LiBaBO3 (P21/c); HSE06 hybrid DFT; computed minimum vertical gap between the valence and conduction bands: 6.15 eV; computed band gap with SOC: 6.16 eV
tetragonal CdZnSi2As4 (#82); HSE06 hybrid DFT; computed minimum vertical gap between the valence and conduction bands: 1.70 eV
cubic ZnCoFe4O8 (#216); HSE06 hybrid DFT; computed minimum vertical gap between the valence and conduction bands: 2.65 eV; D_calc: 5.26 g/cm³; E_compound − E_competing phases: 0 meV/atom
NaLi2AsO4 (Pmn21); HSE06 hybrid DFT; computed minimum vertical gap between the valence and conduction bands: 6.30 eV; computed band gap with SOC: 6.15 eV
triclinic monobasic calcium phosphate (#2); HSE06 hybrid DFT; computed minimum vertical gap between the valence and conduction bands: 7.84 eV
rhombohedral ScCr(BO3)2 (#148); HSE06 hybrid DFT; computed minimum vertical gap between the valence and conduction bands: 4.80 eV; D_calc: 3.83 g/cm³; E_compound − E_competing phases: 2 meV/atom
hexagonal K6MnTe4 (#186); HSE06 hybrid DFT; computed minimum vertical gap between the valence and conduction bands: 2.54 eV
orthorhombic SrV3O7 (#59); r²SCAN+U; computed minimum vertical gap between the valence and conduction bands: 2.21 eV
rhombohedral Rb2SrBe2H8 (#166); HSE06 hybrid DFT; computed minimum vertical gap between the valence and conduction bands: 5.68 eV
cubic LiYRuH6 (#216); HSE06 hybrid DFT; computed minimum vertical gap between the valence and conduction bands: 4.09 eV
tetragonal bismuth copper selenium oxide (#129); HSE06 hybrid DFT; computed minimum vertical gap between the valence and conduction bands: 1.23 eV
Li5PS (P4/mmm); HSE06 hybrid DFT; computed minimum vertical gap between the valence and conduction bands: 2.86 eV